Compound  Symmetry  Case  experiment  Method  Remark  Result
BaCdAsF  P4/nmm  -  -  r²SCAN  -  conduction-band effective mass 0.25 mₑ
WSeO6  P21  -  -  PBEsol  -  volume per atom 13.1 A^3/atom
WB4  Immm  -0.75% biaxial strain in the (001) plane  unstrained WB4 (P63/mmc): density = 10.158 g/cm³  PBEsol  -  a-axis length 2.935 Å; b-axis length 4.915 Å; cell parameter along the c axis 5.782 Å; density ρ 9.041 g/cm3; average nearest-neighbor distance 1.872 Å; shortest center-to-vertex distance in the B coordination polyhedron 1.790 Å
Zr2WVN4  Cm  -  -  PET-OMAD-S (machine-learned potential)  -  ΔEf -1.15 eV per atom
SrSnSb  R3  -  -  AM05  doubtful: it includes the strain energy of another functional's geometry  ΔEf -0.43 eV per atom
TiReS2Se2  P-6m2  -  -  r²SCAN  -  magnetic moment per atom 0.16 μB/atom
Sm2V12AlSi11  P-6m2  -  -  PBE  -  volume per atom 15.0 A^3/atom
CdZn4S5  R3m  -  -  Stillinger-Weber (force field)  -  bulk modulus K 79 GPa
HgCd3S4  P3m1  on the lattice of HgZn3S4  -  PBE  doubtful  average high-frequency dielectric constant 6.865; direction-averaged n(0) 2.620
Ga5AlN6  P3m1  -  -  PBE+D3  -  hole effective mass (harmonic mean over directions) 0.538 mₑ
cubic Laves phase CaPt2  -  -  -  PBE  without LO-TO splitting  maximum zone-center phonon frequency (no LO-TO splitting) 212 1/cm
Li7AgO4  P-43m  -  -  PBE+D2  -  ΔEf -1.74 eV per atom
ScIn3Ga2P6  Cm  -  -  LDA  -  hole effective mass (harmonic mean over directions) 0.235 mₑ
Ge2SbGaTe5  P3m1  +1% biaxial strain in the (0001) plane, other dimensions held  -  LDA  -  density of states within about 0.2 eV of the Fermi energy 0.277 states/eV per atom; energy difference ΔE with respect to the unstrained lattice 1.813 meV/atom; mean in-plane stress σ∥ (positive = tensile) 1.122 GPa
In2Ga3P2As3  Imm2  at 1 GPa  -  r²SCAN  -  conduction-band effective mass 0.07 mₑ
Ti8N5  P-4m2  -  -  revTPSS  -  density of states within about 0.4 eV of the Fermi energy 0.562 states/eV per atom